Y5CuS4 (#12) was studied in HSE06 hybrid DFT, where its calculated band-gap energy equals 0.00 eV.